DFT results

According to r²SCAN+rVV10, PtAlSn (F-43m) has an average volume per atom of 19 Å³ per atom.
At the PET-OMAD-S (machine-learned potential) level, hexagonal Ti₂VC₂Si (P6₃mc, no. 186) shows a C44 of 178.9 GPa, a ν (Hill average) of 0.219, a longitudinal acoustic velocity (polycrystalline average) of 8.689 km s⁻¹, a shear sound speed (polycrystalline) of 5.212 km s⁻¹ and a Debye temperature Θ_D from the average sound velocity of 767.0 K.
According to MACE-MPA-0 (machine-learned potential), SrNiSi (P4/nmm) has an average volume per atom of 23 Å³ per atom.
According to HISS, InGaTe2 (P3m1) has a calculated lowest direct band-gap energy E_dir of 1.214 eV.
At the DFT-PBEsol level, orthorhombic CrNb₂CN₂ (Immm, no. 71) (under biaxial strain of -3% in the (010) plane) shows an average volume per atom of 10 Å³ per atom.
At the DFT (r2SCAN) level, IrSb (P63/mmc) (+1.2% uniaxial strain along [1-100]) shows a calculated bandgap energy of 0.0 eV.
According to DFT (r2SCAN), monoclinic Pb₂Sn₂HgTe₅ (Cm, no. 8) has a mass density of 7.335 g cm⁻³, a ⟨d_NN⟩ of 2.963 Å, an a of 8.017 Å, a b-axis lattice constant of 4.576 Å, a cell parameter along the c axis of 18.41 Å and an angle between the a and c axes of the conventional cell of 92.67 degrees.
According to DFT (r2SCAN), hexagonal Ti₄Cd₃ (P6/mmm, no. 191) (fixed Ti₄In₃ cell) has a ⟨d_NN⟩ of 2.692 Å and an average distance from the Cd site to its 12 nearest neighbors of 2.941 Å.